First-principles data

When the reaction Si-O + HCl → Si-Cl + H-O of one molecule with one Si-O bond in a-SiOCN containing 11 at.% H (Si40O40N18C10H14 cell) (at one 1.62 Å bond picked as typical, with the attacked Si bonded to 3 O and 1 N, and the leaving O to 2 Si at an angle of 120° to the bond, in the product) is calculated with r2SCAN+rVV10 (remark: the glass is a bond-switching model; the attacked bond doesn't fully break), the distance from the attacked Si to the leaving O is 1.80 Å, the distance from the attacked Si to the molecule's Cl is 2.21 Å, the distance from the molecule's Cl to the transferred H is 3.62 Å and the distance from the leaving O to the transferred H is 0.99 Å.